First-principles data

rev-vdW-DF2 predicts that the dissociation step *CCCCC → *CCC + *C2 on the (10-15) facet of Ru has a C-C distance in the transition state (breaking bond) of 1.88 Å, a magnitude of the transition state's imaginary frequency (rigid slab) of 347 cm-1, a net Bader charge on the adsorbate in the transition state of -1.83 e and a zero-point correction to the forward barrier of -0.04 eV.